Computed values

r²SCAN molecular dynamics gives the recoil ejection of O from the surface of initially bare Al(111), then modified (added O: 3.6 per nm²) (kick along the outward normal to the O atom, which has 3 O-Al bonds to the surface and is outermost, 0.83 nm² cell at 0 K, one trajectory after a recoil of 9.299 eV) a kinetic energy of O along the surface normal at t = 5.19 fs of 8.10 eV, a kinetic energy of O along the surface normal at t = 11.05 fs of 5.55 eV, a kinetic energy of O along the surface normal at t = 17.09 fs of 3.40 eV, a kinetic energy of O along the surface normal at t = 26.59 fs of 1.98 eV, a kinetic energy of O along the surface normal at t = 38.77 fs of 1.25 eV and a kinetic energy of O along the surface normal at t = 51.27 fs of 0.86 eV.
r²SCAN molecular dynamics predicts that the recoil ejection of O from the surface of clean (-111) surface of monoclinic HfO2 (one run with a 16.11 eV kick on the outermost O, 2-fold O-Hf bonded to the surface, 50° from the outward normal at a random open azimuth, 1.31 nm² surface cell at 0 K) has a kinetic energy of O along the surface normal at t = 5.99 fs of 5.03 eV, a kinetic energy of O along the surface normal at t = 13.85 fs of 2.87 eV, a kinetic energy of O along the surface normal at t = 22.92 fs of 2.20 eV, a kinetic energy of O along the surface normal at t = 33.45 fs of 1.64 eV, a kinetic energy of O along the surface normal at t = 45.4 fs of 1.15 eV and a kinetic energy of O along the surface normal at t = 59.94 fs of 0.86 eV.